Computed values

Crystal & Symmetry & Case & Theory & Remark & Result \\
\hline
SbAs & R3m & neutral C interstitial, 32-atom cell & LAK & - & DOS near E$_{F}$ (about ±0.4 eV) 0.210 states/eV per atom \\
hexagonal B8 Sc3 Y1 & P6/mmm & C on the B site ($\mathrm{C_{B}}$) (site 1 of 2), 1 out of 16 & LDA & doubtful: it includes the strain energy of another functional's geometry & energy of substitution 0.39 eV \\
cooperite (platinum(II) sulfide) & - & Cl on the S site ($\mathrm{Cl_{S}}$), 1 out of 16 & PBEsol & - & energy of substitution 1.67 eV \\
HfZrO4 & I41/a & neutral Zr vacancy, 24-atom cell, from the pure elements & PBE & doubtful & formation energy 16.28 eV \\
Al4Te2SeS & Pm & under +0.5% of biaxial strain in the (100) plane (on the ordered crystal's own axes) & HSE06@PBE & - & calculated largest energy gap near the Fermi level 2.109 eV; calculated HOMO-LUMO energy gap ΔE$_{HL}$ 2.109 eV \\
Ga8PN5As2 & Imm2 & - & PBEsol & - & avg. distance from N to its 4 NNs 2.038 Å \\
orthorhombic Ag1 Ir1 Ru2 & Pmmm & Pd on the Ru site ($\mathrm{Pd_{Ru}}$), doped with 25% palladium & PBEsol & - & DOS near E$_{F}$ (about ±0.4 eV) 1.134 states/eV per atom \\
tetragonal H1 N1 Ni2 & P-4m2 & neutral missing N atom ($\mathrm{v_{N}}$), 32-site supercell & PBEsol & - & mean outward relaxation of the nearest neighbours around the defect -0.165 Å; max. displacement of host atoms 0.188 Å \\
monoclinic ordered GeSe$_{0.5}$Te$_{0.5}$ & P2$_{1}$/m & two-dimensional (2D) nanosheet, 1L nanosheet & LDA & - & ionisation energy 4.22 eV \\
tetragonal B1 Ca1 Ge1 P1(100) & P4/nmm & t$_{film}$ = 6.0 Å & MACE-MPA-0 (machine-learned potential) & - & surface energy σ 0.63 J/m^2 \\
tetragonal Fe1 Ni6 Sb1 & P4/mmm & - & MS2 & - & DOS near E$_{F}$ (about ±0.4 eV) 0.708 states/eV per atom; degree of spin polarisation around E$_{F}$ -49.27 %; maximum spin magnetic moment on a single atom 3.116 μ_B \\
InGaS3 & Cc & (010) surface, 13.3 Å film & HSE06@PBE & - & CBM depth below vacuum 4.09 eV \\